DFT results

MgZnTe2 (space group I-42d, No. 122) / DFT-HSE06 / theoretical band gap: 2.79 eV